DFT results

Formula, Theory, Remark, Energy at the lower step edge relative to the terrace [eV]
a single Ti adatom at a close-packed step of Ag(100), DFT (PBEsol), "the adatom is metastable, as it's lower once it enters or rearranges the surface", -0.534
a single Zr adatom at an A step (with a square microfacet) of Cu(111), RPBE, "the adatom is metastable, as it's lower once it enters or rearranges the surface", -0.974
a single Pd adatom at a B step (with a triangular microfacet) of Pt(111), r²SCAN+rVV10, the slab's magnetism may be an artefact, -0.702
isolated Ag adatom at the B-type step (triangular microfacet) on Rh(111), RPBE, -, -0.371